DFT results

crystal & symmetry & case & method & remark & result \\
\hline
a-HfO2 (6.7 OH/nm²) & - & Si atom (bonded to 3 H and Cl, and to O of the surface) of intact adsorbed SiH3Cl, surface concentration Γ = 0.84 nm⁻² & PBEsol ΔSCF on r²SCAN+rVV10 geometries & not checked against measurements; one small patch, and a learned potential made the glass; at best metastable, as a reacted form is lower & Si 2p3/2 BE shift from the gas-phase SiH3Cl value for Si with bonds to 3 H and Cl -2.44 eV \\
O6 Pb2 Ti1 Zr1 & R3m, No. 160 & arsenic substituting for oxygen (AsO), Wyckoff 9b, neighbors Zr ×1, Ti ×1, Pb ×1, avg. distance 2.19 Å & DFT (r2SCAN) & - & Q_Bader(As), q = +7 2.11 e \\
H interstitial in amorphous In-Mg-O (In:Mg = 5:1) & - & sample size 18 (sites that can act as electron traps), Fermi level at E_C & HISS & a learned potential made the glass; not checked against measurements & sites stable in the +1 charge state, as a share of all sites 100 % \\
C2H5-precovered Ru(10-15) (5.9 C2H5 per nm²) with adsorbed CH3OH & - & A = 1.35 nm² & rev-vdW-DF2 & this method missed its lab check on clean surfaces; the layer has a lower arrangement that the search missed; the search may have missed a lower arrangement of the layer & ΔE_ads (negative for stable adsorption) -0.53 eV; adsorption energy difference from the bare surface (positive if weaker) 0.49 eV \\
amorphous Ga-Zn-O with Ga:Zn = 5:1 & - & Ga atom (neighbours O at 1.84, 1.87, 1.92, 1.97 and 2.06 Å; nearest metal Ga at 2.76 Å; 4.27 Å from the defect) at interstitial H (charge 0; as unbonded H; nearest metals Zn at 2.4 Å, Ga at 2.6 Å, Ga at 2.7 Å, Ga at 2.7 Å and Ga at 2.8 Å) & DFT (r2SCAN) & a learned potential made the glass; this method's Ga and In couplings were 30 to 70% too small in two measured radicals; the isotropic part lacks core polarization; this form is never the stable one in HSE06 & a_iso for ⁶⁹Ga 27.7 MHz; principal value of A(⁶⁹Ga) with the smallest magnitude 25.8 MHz; intermediate-magnitude ⁶⁹Ga A-tensor principal component 25.8 MHz; ⁶⁹Ga hyperfine principal value (largest in magnitude) 31.5 MHz \\
Al3 Sc1 & Pm-3m, No. 221 & Cu_Sc at the (111) APB, shift vector (1/2)[1-10], taking its bulk site as zero & r²SCAN (VASP) & not checked against measurements; the reference site may not be converged; a lower structure may be missing & E_site at d = 1.2 Å from the fault center (neighbors: 11 Al, 1 Sc) -0.705 eV; site energy at 3.5 Å from the fault center with 12 Al neighbors -0.136 eV; site energy at 5.9 Å from the fault center with 12 Al neighbors 0.032 eV; site energy at 8.3 Å from the fault center with 12 Al neighbors -0.080 eV \\
HfF4 (100) surface & - & ligand transfer F* + AlCl(CH3)2 → CH3* + AlFCl(CH3), which hands CH3 to a top Hf atom (originally bonded to 6 F; already with 2 CH3 in place of as many F), cell area 1.52 nm² & RPBE//r²SCAN+rVV10 & not checked against measurements; other bonds change too; the product has a lower form & ΔE (separated reactants → separated products) 1.90 eV; desorption energy of the volatile product 0.78 eV \\
an In dangling bond (backed by two P and one O) with Si in place of the In near the interface of Al2O3 on In-terminated InP(001) & - & 0.4 Å into the InP from interface 1, the upper cation-terminated (001) face of InP against Al2O3 & DFT (r2SCAN) & one site in one model; the same calculation in HSE06 missed its lab check & trap energy E_T − E_V for the +1/0 transition, with respect to the InP valence band 0.65 eV \\
cubic Y2O3 & Ia-3, No. 206 & calcium substituting for yttrium (CaY), 6-fold O-coordinated Y site, mean distance 2.28 Å, total magnetic moment 1 μB for q = 0 and 0 μB for q = -1 & DFT (r2SCAN) & the same atoms are lower as another defect; depends on the cell's size; such energies were too low in their lab check & classical (Franck-Condon) emission energy for radiative electron capture at charge 0 4.22 eV \\
NbAl3 & I4/mmm & Mn on Al's site, the lowest of the inequivalent sites, rich limits set by the pure elements or spontaneous vacancies, ignoring other compounds & optB86b-vdW on r²SCAN geometries & not checked against measurements & heat of solution of bulk manganese at the Nb-rich limit 0.53 eV; heat of solution of bulk manganese at the Al-rich limit 1.09 eV \\
bare TiN(100) surface & - & B atom (in B2H5; bonded to 3 H and B, and to Ti of the surface) of the adsorbed product of the step B2H6 → H* + B2H5* (B2H6 dissociates at its B-H bond), surface concentration Γ = 0.86 nm⁻² & RPBE ΔSCF on r²SCAN+rVV10 geometries & not checked against measurements; the product may have lower forms & B 1s binding energy shift with respect to B bound to 4 H and another B in gaseous B2H6 (adsorbate-free surface's work function added) -4.74 eV \\
a-InGaZnO4 (6.9 OH/nm²) & - & Cl atom (bonded to Ta, and to Zn of the surface) of intact adsorbed TaCl5, surface concentration Γ = 0.86 nm⁻² & HSE06 ΔSCF on r²SCAN+rVV10 geometries & not checked against measurements; one small patch, and a learned potential made the glass; the surface is metastable, as it has a lower form; at best metastable, as a reacted form is lower; a bond of the surface opens & Cl 2p3/2 core-electron binding-energy shift relative to molecular TaCl5 in the gas phase, Cl bound to Ta, mean over 5 atoms -2.25 eV \\
an extra Br atom in amorphous W2N & - & in one cell, at the highest saddle of the easiest endless path, with nearby atoms W 2.37, W 2.38, W 2.43, N 2.46, N 2.50, W 2.92, W 3.00 Å away, without zero-point energy & DFT (r2SCAN) & not checked against measurements; the glass itself settled at a saddle, which makes this unsure; an unconverged hop may be higher; for H in metallic glasses such barriers are mostly above the measured ones; a learned potential made the glass & energy barrier to permeation per permeating atom measured from gas-phase Br2 5.62 eV \\
α-cristobalite SiO2(101) with 4.9 single silanols per nm² & - & band of the bend of OH bonded to Si (mixed with the Si-O stretch of OH bonded to Si; the higher in wavenumber of 2 such; one mode per cell) at the reacting site before the step O-HfCl3* + HCOOH → O-HfCl2(O2CH)* + HCl (earlier: HfCl4 binds at O-H and loses Cl as HCl), 1.6 nm² cell & rev-vdW-DF2 & not checked against measurements & infrared intensity I_⊥ (per cell, field perpendicular to the surface plane) 48 km/mol \\
reaction Cu(hfac)(cod)(g) + 1/2 [AlCl3]2(g) + 10 H2(g) → CuAl(s) + cod(g) + CH3CCH(g) + C2H4(g) + 3 HCl(g) + 2 H2O(g) + 6 HF(g) & - & cod: 1,5-cyclooctadiene, hfac: hexafluoroacetylacetonate & optB88-vdW//rev-vdW-DF2 & this method missed its lab check, putting depositions too far uphill & E_elec(products) − E_elec(reactants) 1.13 eV; Gibbs free energy of reaction at 200 °C and 1 bar partial pressure of each gas -0.76 eV; Gibbs free energy of reaction at 300 °C and 1 bar partial pressure of each gas -1.37 eV; Gibbs free energy of reaction at 400 °C and 1 bar partial pressure of each gas -1.96 eV \\
reaction SiH3CH3* → CH3* + SiH3* on Si-terminated C54-TiSi2(111) precovered with 10.3 CH3 per nm² & - & A = 1.36 nm² & harmonic transition-state theory on r²SCAN+rVV10//rev-vdW-DF2 & the same calculation in rev-vdW-DF2 missed its lab check on clean surfaces' barriers; the surface itself rearranges; the layer rearranges into a lower form than its reference; the layer has a lower arrangement that the search missed; counts from the reactant's rearranged layer; may include a further rebuilding of the surface; the barrier may be too low, as DFT didn't follow the whole path & log10(k_f/s⁻¹) at 200 °C -19.6; log10(k_f/s⁻¹) at 300 °C -14.0; log10(k_f/s⁻¹) at 400 °C -10.0 \\
bare Mo(110) & - & band of the symmetric Si-C stretch of CH3 bonded to Mo and Si (one mode per cell) at the reacting site before the step F* + SiMe3* → SiMe3F (earlier: SiMe3F dissociates at its bond to F), 1.1 nm² cell & r²SCAN+rVV10 & not checked against measurements & infrared intensity I_⊥ (per cell, field perpendicular to the surface plane) 3.3 km/mol \\
hydroxylated cubic bixbyite In2O3(111) (3.4 bridging OH/nm²) & - & C atom (in C8H25HfN4; bonded to 3 H and N; one of 8 alike) of reacted Hf(NMe2)4 (turned into C8H25HfN4 (with H from the slab, on In and O)), surface concentration Γ = 0.56 nm⁻² & HSE06 ΔSCF on r²SCAN+rVV10 geometries & not checked against measurements; other products may be lower & C 1s CLS referenced to C bonded to 3 H and N in free Hf(NMe2)4, average of 8 like atoms -1.13 eV \\
hexagonal La2O3 & - & titanium substituting for lanthanum (TiLa), total magnetic moment 0 μB for q = +1 and 1 μB for q = 0 & DFT (r2SCAN) & the host also self-traps holes; such energies were too low in their lab check & classical (Franck-Condon) emission energy for radiative hole capture at charge 0 2.33 eV \\
3C-SiC & F-43m & Mg on C's site, neutral, Mg relaxed off the site, like an interstitial beside a vacancy, 1e20 defects/cm³ & HSE06 (partly with r²SCAN force constants) + T-matrix and Boltzmann transport & the same calculation in r2SCAN missed its lab check; from a small supercell, whose images affect the defect strongly & average rate of phonon scattering by defects at 2 THz 0.76 ns⁻¹; average rate of phonon scattering by defects at 3 THz 5.5 ns⁻¹; average rate of phonon scattering by defects at 4 THz 34 ns⁻¹; average rate of phonon scattering by defects at 6 THz 290 ns⁻¹; average rate of phonon scattering by defects at 8 THz 230 ns⁻¹; average rate of phonon scattering by defects at 12 THz 220 ns⁻¹ \\
substitutional indium (In_Al) near the interface in an amorphous Al2O3-on-InGa3Zn2O8 stack, both layers amorphous & - & 0.0 Å into the amorphous InGa3Zn2O8 from interface 2, at a site bonded to 4 O, Fermi level at the VBM of amorphous InGa3Zn2O8, against tetragonal In and fcc Al & hybrid DFT (HSE06) & one site in one model; not converged with the cell's size; a hybrid's energy for a metal is a doubtful reference; not checked against measurements & formation energy of the defect with charge q = +2 2.11 eV \\
La/Nb-codoped HfO2 in the antipolar Pbca phase, 6.25 cation% La and 6.25 cation% Nb & - & +2% biaxial strain relative to the polar phase's (001) plane, lowest-energy orientation for this phase, one Hf28La2Nb2O64 SQS cell & DFT (r2SCAN) & not checked against measurements & shortest axis of the pseudocubic unit cell 4.964 Å; intermediate-length cell edge in the pseudocubic setting 5.172 Å; longest pseudocubic axis 5.382 Å \\
sandwich of non-crystalline Al2O3 between TaN(001) slabs (oxygen content raised by 4.8 atoms per nm²) & - & Al atom (bonded to 5 O at 1.93 to 2.13 Å and 1 C at 1.94 Å; bonded to the added C; 4.0 Å into the amorphous Al2O3 from the electrode's outer plane) at C on O's site (2.1 Å into the amorphous Al2O3 from the electrode's outer plane) in a stack & r²SCAN ΔSCF & atoms' shifts narrowly missed their lab check; one small model of the interface; the stack has a lower, rebuilt form; the oxide's binding energies are probably too high & Al 2p CEBE (zero at E_F, scale calibrated to one measured line) 74.53 eV \\
Al1 Cu3 & Pmmn, No. 59 & oxygen–vacancy complex (O_i–V_Cu), 2b-site Cu vacancy (a shorter than b) & PBEsol + defect scattering theory & not checked against measurements & Tr(Δρ_0)/(3c) (c → 0) 12.4 μΩ cm per at.% \\